DFT results

* organosilicate glass (SiCOH) with CH2 as a quarter of its bridges (modelled as Si32C16O48H32), reaction Si-C + H2O → Si-OH + H-C of one molecule with one Si-C bond, at one 1.87 Å bond picked as typical, with the attacked Si bonded to 2 O and 2 C, and the leaving C to 2 H and 2 Si at angles of 108°, 108° and 120° to the bond, before the molecule comes: r²SCAN+rVV10 (remark: the glass is a bond-switching model) net Bader charge of the silicon atom under attack 3.03 e, Bader charge of the leaving carbon -1.44 e